[r2SCAN+D3(BJ)-ATM] Ca5Pd2 intermetallic (C2/c), (0 0 1)-oriented surface, 7.6 Å film: near-Fermi-level density of states (DOS, window half-width ≈ 0.2 eV) = 0.575 states/eV per atom